First-principles data

Within RPBE, the Nb–vacancy complex (Nb<sub>Zr</sub>–V<sub>Zr</sub>) in rock-salt zirconium mononitride (Fm-3m, cubic) (in the lowest-lying minimum on its diffusion path) (remark: a rival form or path lies close; not checked against measurements) is found to have a trace of the relaxation volume tensor of -5.9 Å³.
Ta replacing Si (Ta<sub>Si</sub>) in zinc-blende SiGe (an ordered alloy, charge -1, spin 1, about Td symmetry, nucleus: Ge with 3 Si at 2.39 Å and 1 Ta at 2.52 Å, 2.52 Å from the atom with the most spin, mean of 4 alike) was studied in DD-PBE0 on HSE06 geometries, where its ∫(ρ↑ − ρ↓) dV over the atom's Voronoi cell equals 0.051 electrons.
Within HSE06 ΔSCF on r²SCAN+rVV10 geometries, an Al atom (in CH2Al; bonded to C, and to 3 O of the surface) of the adsorbed product of the step O-AlMe2* → O-Al(CH2)* + CH4 (earlier: AlMe3 monomer binds at O-H and loses Me as CH4) on hydroxylated α-Al<sub>2</sub>O<sub>3</sub>(0001) surface with 15.3 bridging OH groups per nm² (coverage = 0.73/nm2) (remark: its lab check passed, but had no case like this; the product may have lower forms) is found to have an Al 2p3/2 relative binding energy (substrate line set to zero) of -0.81 eV.
Within ωB97X-D3(BJ), the product complex of the gas-phase reaction Hf(N(CH3)2)3Cp + SiH(NH2)3 → HfH(N(CH3)2)3 + Si(NH2)3(cyclo[CHCHCHCHCH]) (singlet; second reactant: a molecular model of a hydride on nitride; surface modeled: silicon nitride) is found to have a length of the Hf–C bond that is cleaved in the reaction of 4.42 Å, a MBO of the Hf–C bond that breaks in the reaction of 0.00, a length of the Si–H bond that is cleaved in the reaction of 3.74 Å, a MBO of the Si–H bond that breaks in the reaction of 0.00, a r_Hf–H (bond formed during the reaction) of 1.90 Å and a Mayer bond order of the Hf–H bond formed in the reaction of 1.00.
Within rev-vdW-DF2, an ordered monolayer of the phosphonic acid C11H26NO3P (R-PO(OH)2 → RPO3H* + ½ H2, R = 11-aminoundecyl) on clean Co(0001) (1-molecule cell, 3.81 molecules/nm²) is found to have a number of gauche dihedrals in the tail chains of 0 per cell, an average number of bonds formed with the substrate of 3 per molecule and an average adsorbate–substrate bond length d(O–Co) of 2.12 Å.
The reaction O-AlH2(NMe3)* + NH3 → O-AlH(NH2)(NMe3)* + H2 (co-reactant's ligand exchange; following O-H* + AlH3(NMe3) → O-AlH2(NMe3)* + H2; the grafted Al is bonded to one O of the surface) on α-cristobalite SiO2(101) with 4.9 single silanols per nm² (1.63 nm² cell) was studied in r²SCAN+rVV10, where its length of the newly formed Al–N bond in the product equals 1.81 Å and its length of the newly formed H–O bond in the product equals 1.00 Å.
Within HSE06, the N–H complex (N<sub>O</sub>–H<sub>i</sub>) in HfO<sub>2</sub> (hafnium dioxide) (Pca2<sub>1</sub>, orthorhombic) (charge +1, spin 1/2, on the O site with 3 Hf at a mean 2.10 Å, about C1 symmetry, nucleus: Hf with 6 O at 2.02 to 2.21 Å and 1 N at 2.49 Å, 2.49 Å from the atom with the most spin) (remark: this charge is never the stable one; the electron may be partly the host's own; the isotropic part lacks core polarization) is found to have a principal component of A(¹⁷⁷Hf) with the smallest absolute value of 2.86 MHz, an intermediate-magnitude principal value of the ¹⁷⁷Hf hyperfine tensor of 2.99 MHz and a largest-magnitude principal value of the ¹⁷⁷Hf hyperfine tensor of 25.4 MHz.
An O atom (bonded to 2 In and 1 Ga; 3.03 Å from the defect) at an O vacancy holding one H (charge +1; as H on metal; the missing O was bonded to 3 In and 1 Ga; nearest metals Ga at 1.8 Å, In at 2.2 Å, In at 2.3 Å, In at 2.8 Å and Ga at 3.4 Å) in amorphous In-Ga oxide (In:Ga = 3:1) was studied in LAK on r²SCAN geometries (remark: such values missed their lab check; a learned potential made the glass), where its ¹⁷O quadrupole coupling constant (C_Q) equals 3.69 MHz.
Within harmonic transition-state theory on RPBE//rev-vdW-DF2, Co(CH<sub>2</sub>CHCH<sub>2</sub>)(CO)<sub>3</sub>* → Co(CH<sub>2</sub>CHCH<sub>2</sub>)(CO)<sub>2</sub>* + CO* over CoSi(100) terminated by Co and Si, I precoverage 5.1 nm⁻² (simulation cell of 1.56 nm² in the surface plane) (remark: may be too fast, as any rise to the separated fragments isn't counted) is found to have a log10 of the unblocked reaction probability per gas-surface encounter at 300 °C (no blocking by the layer) of -40.4.
A substrate-free layer, 2.94 nm thick, parallel to the (100) plane of Ni (nickel) (Fm-3m, cubic) (thickness of 17 atomic planes) was studied in RPBE on rescaled PBEsol geometries, where its electronic density of states at the Fermi energy, N(E<sub>F</sub>) equals 1.74 states/(eV atom).
gaseous SiI(NMe2) (name: (dimethylamido)iodosilicon) was studied in G0W0@ωB97X-D3(BJ)//ωB97X-D3(BJ), where its negative of the energy of occupied level 1 relative to vacuum, counted from the highest, degenerate levels grouped equals 8.7 eV, its negative of the energy of occupied level 2 relative to vacuum, counted from the highest, degenerate levels grouped equals 9.3 eV, its negative of the energy of occupied level 3 relative to vacuum, counted from the highest, degenerate levels grouped equals 9.7 eV, its negative of the energy of occupied level 4 relative to vacuum, counted from the highest, degenerate levels grouped equals 10.3 eV, its negative of the energy of occupied level 5 relative to vacuum, counted from the highest, degenerate levels grouped equals 12.1 eV and its negative of the energy of occupied level 6 relative to vacuum, counted from the highest, degenerate levels grouped equals 13.8 eV.
the second transition state in the aqueous cleavage of the Si-H bond of Si(SiH3)3-H (a cluster model of silicon) by HF (6 further explicit waters, etchant at 1 mol/L, associative path; at this point: Si-H breaks and H transfer) was studied in ωB97M-V/SMD//B3LYP-D4, where its Wiberg index of the scissile Si–H bond to the leaving group equals 0.27, its partial charge on the central Si from IAO population analysis equals 0.46 e and its IAO atomic charge on the departing H atom equals -0.30 e.